Calculated properties

1. TiNbNi8Ga2 in P-1: hybrid DFT (HSE06) enthalpy of mixing ΔH_mix from the C2/m end members TiNi4Ga and NbNi4Ga 0.840 meV per atom